First-principles data

| Compound | Space group | System | Theory | Remark | net magnetization [μB/atom] |
|---|---|---|---|---|---|
| Cs4Mn3CoF12 | R-3m | - | PBE+U | - | 0.1 |
| cesium gold manganese chloride (Cs2AuMnCl6) | P-3m1, no. 164 | - | LAK | - | 0.4 |
| Fe-Co compound FeCo3 | Pmmm, no. 47 | under uniaxial strain of -1% in the [010] direction | GGA-PBEsol | - | 1.8 |
| V3MoO6 | R3 | on the lattice of Nb3MoO6 | SCAN | doubtful | 0.3 |
| V2RuFe | P4/mmm | -1.6% biaxial strain in the (100) plane | GGA-PBEsol | - | 0.3 |
| cadmium manganese oxide (Cd3MnO4) | Pm-3m, no. 221 | under uniaxial strain of -1.5% in the [001] direction | GGA-PBE | - | 0.0 |
| Mg-V compound Mg7V | I4/mmm, no. 139 | +2.4% biaxial strain parallel to (110) | DFT-LDA | - | 0.0 |
| molybdenum rhenium telluride (MoReTe4) | P-6m2, no. 187 | - | r2SCAN+rVV10 | - | 0.2 |